Q: What does transition-state theory on r2SCAN+rVV10 give for the reaction O-BBr2* + H2O → O-BBr(OH)* + HBr (co-reactant's ligand exchange; following O-H* + BBr3 → O-BBr2* + HBr; the grafted B is bonded to one O of the surface) on α-cristobalite SiO2(101) with 4.9 single silanols per nm² (1.63 nm² cell) (remark: this method missed its lab check on barriers; the products lie above the transition state)?
A: The log10 of the rate constant (s⁻¹) for reaction from the adsorbed state at 100 °C is 8.2, the log10 of the rate constant (s⁻¹) for reaction from the adsorbed state at 200 °C is 9.1, the log10 of the rate constant (s⁻¹) for reaction from the adsorbed state at 300 °C is 9.7 and the log10 of the rate constant (s⁻¹) for reaction from the adsorbed state at 400 °C is 10.2.